DFT results

tetragonal PbSr2BaSb2O (I4mm, #107)
functional: LDA
remark: doubtful: the cell and its end members may not have kept one structure
E_mix (ref. BaSr3Sb2O and BaPb3Sb2O, both I4mm): -40.55 meV per atom